First-principles data

Formula, Case, Functional, Remark, Atomic charge of Hf from Bader analysis [e], sum of the Bader charges of the ligands [e], Displacement of the Hf atom away from the surface [Å], Shortest bond length between the Hf atom and the surface [Å], Number of remaining Hf–surface bonds
"fluorinated monoclinic HfO2(-111), with 18.3 F per nm²", "top Hf atom (originally bonded to 6 F; already out on the surface, 6.3 Å from its lattice site) carrying 2 Br (the surface has 2 F fewer), in a rebuilt form of the surface, 1.31 nm² cell", r²SCAN+rVV10, "the surface has many rebuilt forms, and lower ones may exist; the surface is metastable, as it has a lower form", 2.62, -1.16, 0.00, 2.18, 3